wurtzite AlN [P63mc], Re on Al's site, charge +2, spin 1, about C3v symmetry, nucleus: N with 3 Al at 1.96 Å and 1 Re at 1.97 Å, 1.97 Å from the atom with the most spin
functional: r2SCAN on HSE06 geometries
remark: in a test radical the isotropic part was over 25% off the all-electron value
isotropic ¹⁴N hyperfine coupling a: 1.68 MHz
axial ¹⁴N hyperfine coupling b (A∥ = a + 2b): -1.81 MHz

Ga1 N1, Zn-on-Ga substitution next to a Sc-on-Ga substitution (ZnGa–ScGa), charge 0, spin 1/2, about Cs symmetry, nucleus: N with 2 Ga at 1.91 Å, 1 Zn at 1.97 Å and 1 Sc at 2.06 Å, 3.25 Å from the atom with the most spin
functional: DD-PBE0 on HSE06 geometries
isotropic ¹⁴N hyperfine coupling a: 2.90 MHz
axial ¹⁴N hyperfine coupling b (A∥ = a + 2b): 4.72 MHz
quadrupole coupling eQVzz/h of ¹⁴N: -1.25 MHz
net spin on the atom (in its Voronoi cell): 0.090 electrons

BN [F-43m], N on B's site, charge -1, spin 1/2, about Cs symmetry, nucleus: N with 2 N at 1.43 Å, part of the defect, 1.9 Å from the atom with the most spin
functional: PBEsol on HSE06 geometries
isotropic ¹⁴N hyperfine coupling a: 280 MHz
axial ¹⁴N hyperfine coupling b (A∥ = a + 2b): 17.6 MHz
quadrupole coupling eQVzz/h of ¹⁴N: -7.83 MHz
net spin on the atom (in its Voronoi cell): 0.393 electrons